DFT results

| compound | case | theory | remark | result |
|---|---|---|---|---|
| the reaction SiH2I2* → SiHI2* + H* on Si-terminated IrSi(011) (axes b < a < c) precovered with 4.4 PF3 per nm² | 1.57 nm² cell | harmonic transition-state theory on optB88-vdW//rev-vdW-DF2 | the same calculation in rev-vdW-DF2 missed its lab check on clean surfaces' barriers; the barrier may be too low, as DFT didn't follow the whole path | log10(kf/s⁻¹) at 200 °C -2.7; log10(kf/s⁻¹) at 300 °C -0.2; log10(kf/s⁻¹) at 400 °C 1.7; decadic logarithm of the reactive sticking coefficient at 300 °C in the absence of blocking by the layer -12.8 |
| the reaction Al(CH3)2* + RuF5* → Al(CH3)2F* + RuF4* on Al/Ru-terminated RuAl(110) | - | harmonic transition-state theory on rev-vdW-DF2 | this method missed its lab check on barriers | log10 of the forward rate constant in site⁻¹ s⁻¹ at 200 °C and unit coverages 9.8; log10 of the forward rate constant in site⁻¹ s⁻¹ at 300 °C and unit coverages 10.2; log10 of the forward rate constant in site⁻¹ s⁻¹ at 400 °C and unit coverages 10.5; lg(k_rev/s⁻¹) at 300 °C, site-normalised, unit coverages -2.9 |
| HCHO(a) → CH2(a) + O(a) on Ru(0001) precovered with 2.9 trimethylenemethane/nm² | 1.02 nm² cell, tmm: trimethylenemethane | harmonic transition-state theory on r2SCAN+rVV10//rev-vdW-DF2 | the same calculation in rev-vdW-DF2 missed its lab check on clean surfaces' barriers | log10(kf/s⁻¹) at 200 °C 0.6; log10(kf/s⁻¹) at 300 °C 2.8; log10(kf/s⁻¹) at 400 °C 4.4; lg(k_rev/s⁻¹) at 300 °C, site-normalised, unit coverages -5.9 |
| surface reaction CHCCCHCO_ads → CHCCCH_ads + CO_ads over Ir(100) | - | harmonic transition-state theory on rev-vdW-DF2 | this method missed its lab check on barriers | log10(kf/s⁻¹) at 200 °C 9.8; log10(kf/s⁻¹) at 300 °C 10.4; log10(kf/s⁻¹) at 400 °C 10.8; lg(k_rev/s⁻¹) at 300 °C, site-normalised, unit coverages -1.4 |
| SiF2(ads) → SiF(ads) + F(ads) on HfSi(210) (Si termination, b < c < a setting) | - | harmonic transition-state theory on optB88-vdW//rev-vdW-DF2 | the same calculation in rev-vdW-DF2 missed its lab check on barriers | log10(kf/s⁻¹) at 200 °C 10.2; log10(kf/s⁻¹) at 300 °C 10.6; log10(kf/s⁻¹) at 400 °C 11.0; lg(k_rev/s⁻¹) at 300 °C, site-normalised, unit coverages 9.6; log10 of the fraction of gas-phase collisions with the surface that lead to reaction at 300 °C 0.0 |
| Ta(CH3O)2(NH2)(ads) → Ta(CH3O)2(ads) + NH2(ads) on ε-TaN(10-11) (N termination) | - | harmonic transition-state theory on RPBE//rev-vdW-DF2 | - | log10(kf/s⁻¹) at 200 °C 9.0; log10(kf/s⁻¹) at 300 °C 9.9; log10(kf/s⁻¹) at 400 °C 10.5; lg(k_rev/s⁻¹) at 300 °C, site-normalised, unit coverages 4.2 |
| reaction Hf(CH3O)(MeCp)(CH3)* → Hf(CH3O)(MeCp)* + CH3* on Hf/N-terminated HfN(100) | - | harmonic transition-state theory on optB88-vdW//rev-vdW-DF2 | the same calculation in rev-vdW-DF2 missed its lab check on barriers; the saddle has no imaginary mode on a rigid slab | log10(kf/s⁻¹) at 200 °C 5.9; log10(kf/s⁻¹) at 300 °C 7.1; log10(kf/s⁻¹) at 400 °C 7.9; lg(k_rev/s⁻¹) at 300 °C, site-normalised, unit coverages 7.1 |
| breakup of surface-bound HCOOH into adsorbed HCO and OH fragments on the (321) face of molybdenum already carrying 3.6 N(CH3)2 per square nanometer | 1.11 nm² cell | harmonic transition-state theory on rev-vdW-DF2 | this method missed its lab check on clean surfaces' barriers; only an estimate, as no saddle converged | log10(kf/s⁻¹) at 200 °C 12.0; log10(kf/s⁻¹) at 300 °C 12.2; log10(kf/s⁻¹) at 400 °C 12.3; lg(k_rev/s⁻¹) at 300 °C, site-normalised, unit coverages -3.3 |